compound  symmetry  method  result
Sr2LaIrO6  P21/c  r²SCAN  5d orbital population per La atom (occupied states) 1.3; normalized first moment of the occupied La 5d projected density of states about EF -3.86 eV; 4f orbital population per La atom (occupied states) 0.3; normalized first moment of the occupied La 4f projected density of states about EF -2.86 eV; 5d orbital population per Ir atom (occupied states) 6.3; normalized first moment of the occupied Ir 5d projected density of states about EF -4.58 eV
RbGaSnF6  P3  r2SCAN with spin–orbit coupling  valence-band spin splitting 5 meV; conduction band spin-splitting energy 5 meV; SOC-induced spin-splitting parameter α (conduction band) 0.16 eV Å
Sr2IrPtIn4  Amm2  r²SCAN  modulus of elasticity in shear 30.6 GPa; elastic modulus 78.6 GPa; Poisson's coefficient ν 0.28; ρ 8.68 g/cm^3; bulk modulus 57.0 GPa; universal anisotropy 0.90
Fe(SO4)2  P1  r2SCAN+U  net spin moment 0.06 μB/atom